Computed values

Q: What does r2SCAN on HSE06 geometries give for the Mg-Cd pair (Mg_Ga–Cd_Ga) in GaN (gallium nitride) (charge state -1, total spin 1/2, point group approx. Cs)?
A: The total cadmium spin population is 0.05 electrons, the total gallium spin population is -0.02 electrons, the total magnesium spin population is 0.00 electrons and the total nitrogen spin population is 0.97 electrons.